DFT results

crystal & space group & method & result \\
\hline
TaMoC$_2$ & P4/mmm & PET-MAD-S 1.6 (machine-learned potential) & elastic constant C$_{44}$ 75.91 GPa; ν$_H$ 0.313; aggregate compressional wave velocity V$_P$ 6.183 km s⁻¹; transverse sound velocity v$_t$ of the polycrystalline aggregate 3.224 km s⁻¹; θ$_D$ from elastic constants 486.8 K \\
WNbAl$_{10}$ & P312 & PET-OMat-S (machine-learned potential) & elastic constant C$_{44}$ 106.2 GPa \\